## HfMgN2 (Pnma, No. 62), temperature: 600 K
r2SCAN results
phonon frequency below which 50% of the heat is carried for a grain size of 100 nm: 86 cm^-1
phonon frequency below which 90% of the heat is carried for a grain size of 100 nm: 265 cm^-1